First-principles data

Pbam Bi2Al4O9(001) on Pbca ZnSb(100) | r²SCAN+rVV10 | work of separation 0.63 J/m² | shortest distance across 2.00 Å | interface dipole -1.53 eV
crystalline Mo₃Al on an a-HfSiO₄ substrate, with 2 O/nm² at the interface | DFT-r2SCAN (remark: a learned potential made the glass) | work function of the parted electrode 4.741 eV | unrelaxed work of separation 1.331 J/m²